| formula | space group | functional | result |
|---|---|---|---|
| Hf₂TaSe₆ | C2/m | TASK | near-Fermi-level density of states (DOS, window half-width ≈ 0.2 eV) 0.280 states/eV per atom |
| C₄₄H₃₄N₂S₆ | P-1 | rVV10 | average volume per atom 10.0 Å^3/atom |